First-principles data

HSE06 on r²SCAN geometries run on amorphous In-Ga-Zn oxide (In:Ga:Zn = 2:3:1), O atom (bonded to 3 Ga; 3.66 Å from the defect) at interstitial H (charge -1; as H on metal; nearest metals In at 1.8 Å, Ga at 1.8 Å, Zn at 2.8 Å, Ga at 3.0 Å and In at 3.1 Å) (remark: such values missed their lab check; a learned potential made the glass; usually not the lowest form at this charge) finished: ¹⁷O quadrupole coupling C_Q (eQV_zz/h) = 5.31 MHz